First-principles data

Task: estimate the r2SCAN+rVV10 result for a slab of hexagonal wurtzite ZnO(0001) in contact on both sides with the N-terminated surface of short-circuited WN(0001) electrodes (8 cation planes thick, NiAs-type WN strained to fit the film, abrupt single-domain model, planes counted from the interface that the polarization points away from) (remark: not checked against measurements; an electrode reconstructed).
Answer: mean cation Bader charge in cation plane 1 1.27 e, mean cation Bader charge in cation plane 2 1.25 e, mean cation Bader charge in cation plane 3 1.27 e, mean cation Bader charge in cation plane 4 1.27 e, mean cation Bader charge in cation plane 5 1.27 e and mean cation Bader charge in cation plane 6 1.27 e

Q: What does ωB97M-V//r2SCAN+rVV10 give for the reaction GaCl(g) → GaCl* (adsorption of a growth species) on H-covered AlN(000-1) (H on three top atoms in four, 1.00 nm² cell) (remark: not checked against measurements)?
A: The adsorption energy (negative if bound) is -1.41 eV.

Q: What does HISS give for O interstitial (O_i) near the interface, m-HfO$_{2}$(001) on a-SiO$_{2}$ (0.1 Å into the amorphous SiO2 from interface 2, bonded to 2 Si at charge 0, bonded to 2 Si at charge -2, Fermi level at the VBM of monoclinic HfO2, against O2 molecules) (remark: one site in one model; the defect moves or rebonds away from this site; not checked against measurements)?
A: The formation energy (charge 0) is 1.68 eV.

Task: estimate the CCSD(T) with measured sublimation enthalpies result for the reaction 2 MoO2F2(g) + 3/2 CH3CH2I(g) → Mo(s) + MoOF4(g) + 3 CO(g) + 3 H2(g) + 3/2 HI(g).
Answer: reaction enthalpy at 298 K 3.41 eV

Q: What does r2SCAN on HSE06 geometries give for the Mg–vacancy complex (Mg$_\text{Ga}$–V$_\text{P}$) in zinc-blende gallium phosphide in F-43m (charge -1, spin 1/2, about Cs symmetry, nucleus: P with 4 Ga at 2.35 to 2.38 Å, 5.85 Å from the atom with the most spin, mean of 2 alike) (remark: the isotropic part lacks core polarization)?
A: The isotropic ³¹P hyperfine coupling a is 106 MHz and the axial ³¹P hyperfine coupling b (A∥ = a + 2b) is 10.8 MHz.

Q: What does DFT-PBEsol give for the band of the Al-O stretch of O bonded to Al and two Zn (one mode per cell) at the reacting site after the step O-AlCl2* + H2O → O-AlCl(OH)* + HCl (earlier: AlCl3 monomer binds at O-H and loses Cl as HCl) on amorphous InGaZnO4 with 6.9 OH per nm² (1.2 nm² cell) (remark: not checked against measurements; one small patch, and a learned potential made the glass; the product may have lower forms)?
A: The infrared intensity (per cell, field normal to the surface) is 96 km/mol.

Task: estimate the DFT-r2SCAN result for an O atom (bonded to 4 Zn; 3.33 Å from the defect) at an O vacancy holding one H (charge -1; as H on metal; the missing O was bonded to 4 Zn; nearest metals Zn at 1.6 Å, Zn at 1.8 Å, Zn at 1.8 Å, Zn at 2.5 Å and Zn at 3.4 Å) in gallium zinc oxide (amorphous, 1 Ga per 5 Zn) (remark: not checked against measurements; a learned potential made the glass; metals trap two of the electrons, and in HSE06 such forms are almost never as stable as charge +1; without the cell's charged background, about 0.2 eV higher per unit of positive charge; with the core hole its sign may differ).
Answer: initial-state O 1s binding-energy shift (relative to its element's mean in the defect-free film) -0.09 eV and initial-state O 1s binding-energy shift (relative to the same atom without the defect) 0.09 eV

Task: estimate the RPBE//rev-vdW-DF2 result for SiH$_{3}$N(CH$_{3}$)$_{2}$ on Ni/Si-terminated NiSi(111) with 1.9 dmap nm⁻² preadsorbed (1.54 nm² cell, dmap: 1-dimethylamino-2-propoxide) (remark: the same calculation in rev-vdW-DF2 missed its lab check on clean surfaces; an adsorbed state may be short-lived; the layer has a lower arrangement that the search missed).
Answer: adsorption energy (negative if bound) -0.15 eV

Q: What does LAK on r2SCAN geometries give for a Ga atom (bonded to 4 O; to 5 O without the defect; 2.32 Å from the defect) at an O vacancy (charge +2; the missing O was bonded to 2 In, 1 Ga and 1 Zn; nearest metals In at 2.3 Å, In at 2.3 Å, Ga at 2.3 Å, Zn at 2.4 Å and Ga at 3.6 Å) in amorphous 3:2:1 indium-gallium-zinc oxide (remark: such values missed their lab check; a learned potential made the glass; includes a lasting rearrangement of the glass)?
A: The quadrupole coupling C_Q of ⁷¹Ga is -14.3 MHz.

Q: What does r2SCAN+rVV10 give for the reaction SiCl4(g) → SiCl3* + Cl* (dissociative adsorption; SiCl3 goes to the Si rest atom and Cl to the Si adatom) at an adatom and the nearest rest atom (bare Si and bare Si) on Si(111)-2×2, clean, adatom-terminated (1.54 nm² cell) (remark: this method missed its lab check on barriers; the saddle may be that of another motion)?
A: The activation barrier (from the adsorbed state) is 0.35 eV, the transition-state energy (relative to the separated reactants) is -0.15 eV, the reverse barrier is 2.22 eV and the overall barrier (largest rise from any state to a later one) is 0.35 eV.

Q: What does DD-r2SCAN give for the Al vacancy (V$_\text{Al}$) in theta-alumina (on the Al site with 4 O neighbours at a mean 1.77 Å, net spin 3 μB at charge 0 and 2 μB at charge -1) (remark: the spin is unsure; such values missed their lab check)?
A: The vertical emission energy if radiative (electron capture at charge 0) is 4.59 eV, the vertical photoionization energy (electron release from charge -1) is 7.87 eV, the vertical emission energy if radiative (hole capture at charge -1) is 0.79 eV and the vertical photoionization energy (hole release from charge 0) is 4.06 eV.

Task: estimate the r2SCAN-D4/SMD//B3LYP-D4 result for the cleavage of the Si–Cl bond in the Si(SiH$_{3}$)$_{3}$–Cl cluster model of halogen-etched silicon by OH⁻ in aqueous solution (2 further explicit waters, etchant at 1 mol/L, direct path with no adduct) (remark: this method missed its lab check).
Answer: Gibbs energy of the reactant complex relative to the separated reactants (25 °C) 30.6 kJ/mol and Gibbs energy of the product complex relative to the separated reactants (25 °C) -84.2 kJ/mol

Q: What does TASK give for interstitial O near the interfaces of SiO$_{2}$ on 4H-SiC(0001) and (000-1) (0.3 Å into the 4H-SiC from interface 1, the Si face, (0001), of 4H-SiC against SiO2, bonded to 1 C + 1 Si at charge 0, bonded to 2 Si at charge -2) (remark: one site in one model; its rebonding leaves an atom further out short of a bond; the defect moves or rebonds away from this site; its depth differs with its charge; the same calculation in HSE06 missed its lab check)?
A: The effective correlation energy U (charge -1) is -1.74 eV.

Q: What does DFT-HSE06 give for F on N's site next to Li on Ga's site in wurtzite GaN in P63mc (charge +1, spin 1/2, about Cs symmetry, nucleus: N with 4 Ga at 1.95 to 1.96 Å, 3.0 Å from the atom with the most spin, mean of 2 alike)?
A: The principal ¹⁴N hyperfine value (smallest in size) is 1.16 MHz, the principal ¹⁴N hyperfine value (middle in size) is 1.20 MHz, the principal ¹⁴N hyperfine value (largest in size) is 8.90 MHz and the core-polarization part of the isotropic ¹⁴N hyperfine coupling is -2.47 MHz.

Task: estimate the rev-vdW-DF2 + harmonic transition-state theory result for S outdiffusion at Rh(211) (stepped surface) (1.4 S atoms/nm², from its most stable site up to 2.15 Å deep to that on the surface) (remark: not checked against measurements; a host atom moved far off its site; rough, as the saddle is mainly a motion of other atoms; the saddle leads to a state with a displaced host atom).
Answer: log10 of the rate constant in s⁻¹ (200 °C) 10.6, log10 of the rate constant in s⁻¹ (300 °C) 11.0 and log10 of the rate constant in s⁻¹ (400 °C) 11.3

Task: estimate the RPBE on r2SCAN geometries result for Ni at an interstitial site (Ni$_\text{i}$) in TaB$_{2}$ (tantalum diboride) in P6/mmm (remark: not checked against measurements; it pushes an atom of B off its site).
Answer: solution energy (against bulk Ni) 4.04 eV